crystal, system, theory, remark, "position of the (+1/-1) defect level below the bottom of the conduction band (energetically most favourable site for each charge, hydride centres only at -1) [eV]", "+1/-1 transition level depth below the conduction band edge, from the global-minimum site of each charge state [eV]"
hydrogen interstitial in low-density a-InGaZnO4 with a density of 5.53 g cm⁻³, "sample #4, 168 atoms", HISS, a learned potential made the glass; not checked against measurements; corrected for the glass's own relaxation, -0.41, -0.07
interstitial H in amorphous In-Ga-Zn oxide (In:Ga:Zn = 4:1:1), 174-atom sample no. 3, HSE06, a learned potential made the glass; not checked against measurements; the RPA puts such levels lower in energy, -0.96, -0.80